hexagonal zirconium monoxide, substitutional Mg on the Zr site (6-fold site), 1/18 substitution by r2SCAN+SOC => DOS within ~0.4 eV of E_F 0.184 states/eV per atom
ZnCd₅S₂SeTe₃ [Cm] by Stillinger-Weber (force field) => average volume per atom 29 Å^3/atom
BeHgZn2Te4 [I-4], In substituting for Zn (site 2 of 2), 1 in 10 by WC (remark: doubtful: it includes the strain energy of another functional's geometry) => substitutional energy 1.0 eV
TiNb2Ru4Al [R-3m], Pb substituting for Al, 1 in 4 by HSE06 hybrid DFT => substitutional energy 3.5 eV